First-principles data

compound, space group, case, method, remark, result
4H-CSi, -, "Si-on-C antisite defect adjacent to Si-site Al, 4H polytype, charge 0, spin 1/2, on the quasi-cubic site of C and the quasi-cubic site of Si, about C3v symmetry, nucleus: Si with 4 C at 1.90 Å, 3.2 Å from the atom with the most spin", DD-PBE0 on HSE06 geometries, the isotropic part lacks core polarization, isotropic ²⁹Si hyperfine parameter A_iso -24.5 MHz; ²⁹Si anisotropic hyperfine parameter b (with A∥ = a + 2b) -0.31 MHz
reaction Al(CH3CH(CH2)CH3)2(iPr-amd)* → Al(CH3CH(CH2)CH3)2* + iPr-amd* on Al-terminated Ni2Al3(10-11), -, "iPr-amd: N,N'-diisopropylacetamidinate", RPBE//rev-vdW-DF2, "the barrier may be far too high, as the path may not begin at the reactant's lowest pose; the reactant is unbound in this method, so this means little", "forward barrier E_a,fwd, referenced to the adsorbed reactant 0.23 eV"
the reaction SiHSi* → SiH* + Si* on Rh(100), -, -, harmonic transition-state theory on optB88-vdW//rev-vdW-DF2, the same calculation in rev-vdW-DF2 missed its lab check on barriers, log10 of the reverse reaction rate per site in s⁻¹ at unit coverages and 300 °C 3.0
zinc-blende GaP, F-43m, Nb on Ga's site, r²SCAN with HSE06 band edges, -, lowest stable charge state -1 e
"TiO2:W,N (α-PbO2 structure, 1 W_Ti and 2 N_O per cell of 16 f.u.)", -, "lowest-energy configuration found, zero stress", r²SCAN+rVV10, this method missed its lab check; these methods wrongly put other TiO2 phases below rutile; the α-PbO2-type cell's phonons weren't tested, energy relative to rutile -20.5 meV per formula unit
amorphous Ga-Zn oxide (Ga:Zn = 1:5), -, "O atom (neighbours Zn at 1.87 Å (which has 4 O), Zn at 1.91 Å (4 O), Zn at 2.01 Å (4 O), Zn at 2.02 Å (4 O)), defect-free, quenched sample 6, 1 eV broadening, energy scale calibrated to ZnO's measured peak", r²SCAN with a full core hole, such values missed their lab check; a learned potential made the glass, "O K-edge onset energy (σ = 0.25 Mb) 532.18 eV; center of mass of the O K-edge XAS spectrum between 528 and 548 eV 538.76 eV; O K-edge NEXAFS peak position (1st of 2) 536.9 eV; E_peak (O K-edge XAS, 2nd of 2 peaks) 541.2 eV"
non-crystalline In-Ga oxide of metal composition In:Ga = 1:2, -, "Ga atom (with a share of the trapped electrons; neighbours O at 1.88, 1.88 and 1.93 Å; nearest metal Ga at 2.78 Å; 1.5 Å from the defect) at an O vacancy (charge 0; the missing O was bonded to 2 In and 2 Ga; nearest metals Ga at 1.5 Å, In at 1.8 Å, In at 2.2 Å, Ga at 2.5 Å and Ga at 3.7 Å)", LAK on r²SCAN geometries, such values missed their lab check; a learned potential made the glass, gallium-71 quadrupolar coupling C_Q 23.6 MHz; electric field gradient asymmetry parameter 0.48
"elementary step Si2H6* → SiH3SiH2* + H* on CoSi(100) (Co/Si termination, Cl precoverage 8.5 nm⁻²)", -, slab cell with a surface area of 1.17 nm², harmonic transition-state theory on optB88-vdW//rev-vdW-DF2, "the same calculation in rev-vdW-DF2 missed its lab check on clean surfaces' barriers; the layer rearranges into a higher form than its reference, and a lower one may exist", "log10 of the probability of reaction per impinging gas molecule at 300 °C, provided the layer does not block it -14.6"
"amorphous mixed oxide of indium, gallium and zinc in the atomic proportions 1:3:6", -, "Zn atom (bonded to 4 O and 1 H; to 4 O without the defect; 1.75 Å from the defect) at an O vacancy with one H 4.2 Å away (charge -1; as H on metal; the missing O was bonded to 1 Ga and 3 Zn; the metals nearest to the vacant site are Zn at 1.4 Å, Zn at 1.4 Å, Zn at 1.6 Å, Zn at 3.4 Å and Zn at 3.4 Å)", HSE06 on r²SCAN geometries, "such values missed their lab check; a learned potential made the glass; metals trap two of the electrons, and in HSE06 such forms are almost never as stable as charge +1", C_Q(⁶⁷Zn) 9.2 MHz
IrSi, Pnma, Fe interstitial defect, optB86b-vdW on r²SCAN geometries, not checked against measurements, solution energy of Fe relative to bulk Fe 1.03 eV
CH3CCH2 adsorbed on Al/Cu-terminated η2-CuAl(001) (axes b < c < a), -, -, rev-vdW-DF2, this method missed its lab check, energy of formation from CH4(g) and H2(g) 2.47 eV
cubic O3Y2, -, "Ru_{i} migration, path: the lowest for long-range travel, charge +2", HSE06, a change of spin could lower the barrier; the supercell may bias an open shell's anisotropy; not checked against measurements, "strain derivative of the migration barrier for biaxial strain in the (001) plane (tensile positive), minimum over orientations -191 meV/%; biaxial strain sensitivity of the activation energy for migration, (001) plane, tension positive, signed maximum over orientations 107 meV/%; lowest (signed) strain coefficient of the migration energy among orientations, under uniaxial tension along [110] -163 meV/%; upper limit over orientations of the slope of hopping barrier versus tensile strain, uniaxial loading along [110] 104 meV/%"
BN, F-43m, "B-site Mg adjacent to N-site C, charge -1, spin 1/2, about C3v symmetry, nucleus: N with 3 B at 1.50 Å and 1 Mg at 1.83 Å, 3.04 Å from the atom with the most spin, mean of 3 alike", HSE06, -, smallest-magnitude principal value of the ¹⁴N hyperfine tensor 1.17 MHz; ¹⁴N HFC principal value A_ii (second largest in magnitude) 1.18 MHz; A(¹⁴N) principal value (largest in magnitude) 3.94 MHz; core-polarization contribution to the ¹⁴N isotropic hyperfine coupling constant -0.72 MHz
TiSi2O6 in the amorphous state, -, "one H2O molecule, lowest-energy interstitial site of one cell, centre 2.46 Å from the nearest pristine host atom, shortest contact with the host H···O 2.10 Å", rev-vdW-DF2 on r²SCAN+rVV10 geometries, not checked against measurements; a learned potential made the glass; bonds of the glass change, incorporation energy relative to the isolated gas species (negative if bound) -0.95 eV
non-crystalline Ga-Zn oxide of metal composition Ga:Zn = 2:1, -, "O atom (bonded to 3 Ga and 1 Zn; 3.43 Å from the defect) at an O vacancy holding two H (charge +2; as one H on metal and a hydroxyl; the missing O was bonded to 2 Ga and 1 Zn; nearest metals Ga at 1.8 Å, Ga at 1.9 Å, Zn at 3.2 Å, Ga at 3.4 Å and Ga at 3.5 Å)", r2SCAN, such values missed their lab check; a learned potential made the glass, ¹⁷O QCC (C_Q) 2.88 MHz; electric field gradient asymmetry parameter 0.84
antipolar orthorhombic (Pbca) HfO2 with Gd on 12.5% of the cation sites and compensating vacancies on 3.12% of the O sites, -, "clamped to the polar phase's (111) plane at 0% biaxial strain, in its own lowest orientation, one quasi-random Hf28Gd4O62 cell", r2SCAN, not checked against measurements, pseudocubic short-axis length 5.067 Å; length of the middle pseudocubic axis 5.139 Å; long-axis lattice parameter of the pseudocubic cell 5.247 Å
gas-phase dissociative electron attachment e⁻ + MnCp(CO)(PH3) → Mn(CO)(PH3) + Cp⁻, -, -, B2GP-PLYP-D3(BJ)//ωB97X-D3(BJ), not checked against measurements; a ground state's spin is unsure; spin-contaminated, thermochemical threshold E_th(0 K) 1.93 eV
a 4-atom Al cluster on bare C54-TiSi2(001), -, lowest heaped or upright form, r²SCAN+rVV10, "the thin slab distorts; the surface is metastable, as it has a lower form", shortest Al-Al distance in the cluster 2.63 Å; closest contact with a surface Si atom 2.40 Å; net Hirshfeld spin moment of the cluster 0.0 Bohr magnetons; adhesion energy relative to the free cluster frozen in its supported geometry (positive = bound) 7.52 eV
2H-AlN, -, "Al-site Zr adjacent to N-site C, charge 0, atom: Zr with 1 C at 2.04 Å and 4 N at 2.07 to 2.92 Å, part of the defect", r2SCAN, -, ground-state q_Bader(Zr) 2.14 e
free-standing (011) slab of monoclinic (P21/c) Hf0.5Zr0.5O2 with 8 cation layers, -, "cations ordered in alternating Hf and Zr planes, 1 HCl per surface, in-plane cell area 38 Å²", r²SCAN+rVV10, not checked against measurements; sensitive to the arrangement of H, mean cation Bader charge Q_B in cation layer 7 from the higher-vacuum-level side 2.66 e; mean cation Bader charge Q_B in cation layer 8 from the higher-vacuum-level side 2.63 e
non-crystalline In-Zn oxide of metal composition In:Zn = 1:3, -, "Zn atom (with a share of the trapped electrons; neighbours O at 1.88, 1.97 and 2.13 Å; nearest metal In at 2.50 Å; 1.91 Å from the defect) at an O vacancy with one H 3.4 Å away (charge -1; as H on metal; the missing O was bonded to 4 Zn; the metals nearest to the vacant site are In at 1.8 Å, Zn at 1.9 Å, Zn at 1.9 Å, Zn at 2.7 Å and Zn at 3.1 Å)", r2SCAN, "a learned potential made the glass; it may ionize in a larger cell; metals trap two of the electrons, and in HSE06 such forms are almost never as stable as charge +1", s-electron gain inside the atomic sphere vs. the same atom with no defect 0.06
"B-Gd co-doped h-BN-like AlN (8.33% B, 8.33% Gd of cation sites), constrained to be planar", -, "stress-free, Al40B4Gd4N48 SQS supercell, one configuration", r²SCAN+rVV10, -, effective coordination number of N 3.4; average first-shell bond length of N 1.858 Å
"hydroxylated α-cristobalite SiO2(101) (single silanols, 4.9 OH/nm²)", -, "band of the Si-O stretch of OH bonded to Hf and Si (one mode per cell) at the reacting site before the step O-HfBr3* + H → O-HfBr2* + HBr (earlier: HfBr4 binds at O-H and loses Br as HBr), 1.6 nm² per periodic cell", PBEsol, "not checked against measurements; less sure, as it couples to atoms that were held; rough, from few k-points", per-cell infrared absorption intensity summed over x and y in the surface plane 430 km/mol
oxidation of the Si-Si bond in the silicon cluster model SiH2F-SiH3 by aqueous H2O2/NH3, -, "multi-step oxidation pathway, 3 extra explicit waters, 1 mol L⁻¹ pre-associated etchant", ωB97M-V/SMD//B3LYP-D4, this method missed its lab check, "E_el(reactant complex) − E_el(separated reactants) -30.6 kJ/mol; relative electronic energy of TS1 (Si–O formation and 2 H transfers, separated reactants taken as zero) -15.9 kJ/mol; electronic energy of the intermediate (IM, adduct) relative to the separated-reactant asymptote -67.3 kJ/mol; ΔE(TS2) relative to separated reactants, Si-O formation with Si-Si and O-O cleavage and H transfer -28.5 kJ/mol; product complex (PC) electronic energy relative to infinitely separated reactants -603.0 kJ/mol"
ZrSiO4, I41/amd, "Al on Si's site next to F on O's site, charge -1, spin 1/2, about Cs symmetry, nucleus: Zr with 7 O at 2.16 to 2.34 Å and 1 F at 2.25 Å, with the most spin", HSE06, "hardly checked against measurements for such a metal; much of the isotropic part may be the PAW potential's error; the isotropic part is numerically unsure by about 3 MHz; the orbital term is left out, and may be large; the isotropic part lacks core polarization", smallest-magnitude principal value of the ⁹¹Zr hyperfine tensor 139 MHz; ⁹¹Zr hyperfine interaction tensor eigenvalue of second-largest magnitude 139 MHz; zirconium-91 principal hyperfine coupling (largest in magnitude) 223 MHz
non-crystalline Ga-Zn oxide of metal composition Ga:Zn = 5:1, -, "Ga atom (bonded to 4 O; 2.93 Å from the defect) at an O vacancy (charge +2; the missing O was bonded to 2 Ga and 1 Zn; nearest metals Zn at 2.2 Å, Ga at 2.4 Å, Ga at 2.9 Å, Zn at 3.3 Å and Ga at 3.3 Å)", r2SCAN, "not checked against measurements; a learned potential made the glass; includes a lasting rearrangement of the glass; without the cell's charged background, about 0.2 eV higher per unit of positive charge; with the core hole its sign may differ", initial-state Ga 1s binding energy relative to the average for gallium in the defect-free film -0.05 eV; initial-state Ga 1s core-level binding energy shift relative to the same atom in the defect-free structure 0.07 eV
Ge vacancy near the interface of HfO2/SiO2 on Si0.75Ge0.25(001) strained in-plane to Si, -, "in Si0.75Ge0.25, 1.7 Å off interface 4, lower face (001) of Si0.75Ge0.25 against SiO2, bonded to 4 Si", HSE06, one site in one model; one charge is only metastable; the defect moves or rebonds away from this site; includes a wider rearrangement of the stack; its rebonding leaves an atom further out short of a bond; not converged with the cell's size; this method missed its lab check; includes rebonding, "offset ΔQ of the potential energy minima in the configuration coordinate diagram, +2/0 12.1 amu^½ Å"
β-N4Si3, -, "Ta interstitial defect, total magnetization (μB): 1 for q = 0, 0 for q = -1, metastable minimum for q = -1", DD-r²SCAN, "one charge is never the lowest (negative U); such barriers missed their lab check, and real ones can be far lower", "height of the crossing point above the initial-state minimum in the configuration coordinate diagram, electron capture at q = 0 0.16 eV; Marcus barrier for electron capture in charge state 0 0.13 eV"
gas-phase ligand exchange NbH3Cp2 + AlCl3 → NbH2Cp2Cl + AlHCl2, -, -, ωB97X-D3(BJ), -, entropy change of the reaction at 298 K and 1 bar 10.9 J/(mol K); zero-point energy difference (products minus reactants) -1.1 kJ/mol
monoclinic (P21/c) HfO2 with La on 3.12% of the cation sites and H on 1.56% of the anion sites, -, "stress-free, one quasi-random Hf31LaO63H cell", HSE06 on r²SCAN+rVV10 geometries, not checked against measurements, calculated band gap (counting any defect levels) 5.72 eV
Si(100)-(2×1):H with one H bonded to each Si of every dimer, -, "band of the antisymmetric deformation of CH3 bonded to C (mixed with the scissor of CH2 bonded to C and N; 15 modes per cell) at the reacting site after the step Si-H* + Hf(NEt2)4 → Si-Hf(NEt2)3* + HNEt2, 1.2 nm² per periodic cell", PBEsol, the product may have lower forms, intensity-weighted band center in the harmonic approximation 1403 cm^-1
transition state 1 in the aqueous-phase Si–O scission of the SiO2 model cluster Si(OH)3-OSiH3 by H3PO4, -, "1 further explicit water, etchant at 1 mol/L, associative path; at this point: Si-O forms", B3LYP-D4/C-PCM, -, interatomic distance r(Si-O) for the bond to the departing group 1.677 Å; imaginary frequency magnitude 102 cm^-1; interatomic distance r(Si-O) for the developing bond 2.156 Å; forming bond–leaving group bond angle 179 degrees